Computed values

r2SCAN meta-GGA predicts that YRhB2O6 (space group C2/c) has a cell volume per atom of 9.2 A^3/atom. r2SCAN+rVV10 gives tetragonal Hg<sub>2</sub>AgTlAs<sub>2</sub>Se<sub>6</sub> (space group I-42m) a density ρ of 6.77 g/cm^3, a ΔE vs. competing phases of 9 meV atom⁻¹ and an atomisation energy per atom of 2.66 eV atom⁻¹. r2SCAN meta-GGA predicts that tetragonal Zn<sub>3</sub>Rh<sub>2</sub> (space group I4/mmm) has a line resistivity at 8 nm linewidth and 300 K (square cross-section, r2SCAN) of 21.2 uOhm cm. r2SCAN meta-GGA gives rhombohedral Zr<sub>2</sub>ScB<sub>4</sub>N (space group R3m) a formation energy from the elements of -1.27 eV atom⁻¹.